DFT results

Crystal; Space group; System; Functional; Mean outward NN displacement Δr around the defect [Å]; Largest displacement magnitude among host-lattice atoms [Å]
In5P2As2Sb; Cm; neutral In vacancy (site 5 of 5), 30-atom cell; DFT-LDA; -0.553; 0.649
AlAg3; #221; neutral silver vacancy (V_Ag), 32-atom cell; DFT (PBE); -0.055; 0.081
Ta10Ge3Si3; Fmm2; neutral Ta vacancy (next to 2 Ge, 3 Si and 6 Ta), 32-atom cell; DFT (PBE); -0.050; 0.391
GaSb (gallium antimonide); #156; neutral antisite gallium on the antimony sublattice (Ga_Sb), 36-atom cell; DFT (r2SCAN); -0.167; 0.177